Simulation summary

Within B3LYP-D4/C-PCM with no outer waters, [WO<sub>2</sub>(C<sub>6</sub>H<sub>6</sub>O<sub>7</sub>)(OH)]− in water (distorted octahedral, singlet, ligand bound by 1 alcohol O and 2 carboxyl O, protonated at carboxyl O ×2; ligand, in any protonation state: citrate) is found to have a bond length from W to the ligand's alcohol O of 1.957 Å, a shortest W–O(carboxyl) bond length of 2.199 Å, a maximum W–O(carboxyl) bond distance of 2.459 Å, a shortest bond length from W to oxo of 1.740 Å, a longest bond length from W to oxo of 1.747 Å and a W–OH bond length of 1.929 Å.